- Mg8 S1 Se4 Te3 (P3m1): DFT (PBE) hole mass (harmonic mean over directions) 0.551 m_e
- Al2 O6 Sr1 Zr1 (I4̄2m), on the lattice of BaAl2ZrO6: DFT (PBEsol) hole mass (harmonic mean over directions) 1.012 m_e
- Ba1 O6 Sr1 Zr2 (Pmm2): PBE+U (remark: doubtful) hole mass (harmonic mean over directions) 1.389 m_e
- O6 Pb2 Sb1 Sc1 (Imm2), -2.4% biaxial strain in the (100) plane, other dimensions held: DFT-LDA hole mass (harmonic mean over directions) 0.563 m_e, energy relative to the unstrained cell 15.59 meV/atom, mean in-plane stress, positive in tension -8.466 GPa